{"formula": "C54 TiSi2 (113) twin boundary with Mg substituting for Ti", "case": "1.4 solute atoms per square nanometre, a-axis shortest, c-axis longest", "xc": "DFT (PBEsol)", "remark": "not checked against measurements", "E_seg (best site, relative to the matching site in bulk TiSi2, negative if bound) [eV]": -1.33}